Computed values

At the DFT (r2SCAN) level, the zirconium niobium carbide Zr2NbC3 (Pnma) shows an electron-phonon resistivity at 300 K of 32.5 uOhm cm.
According to DFT (r2SCAN), intermetallic YIn7 (Fm-3m) has an electron-phonon resistivity at 300 K of 25.5 uOhm cm.
According to DFT (r2SCAN), delta-FeAl3Si2 (Pbcn) has an electron-phonon resistivity at 300 K of 74.8 uOhm cm.
At the DFT (r2SCAN) level, Sc5P4S (I4/m) shows an electron-phonon resistivity at 300 K of 14.1 uOhm cm.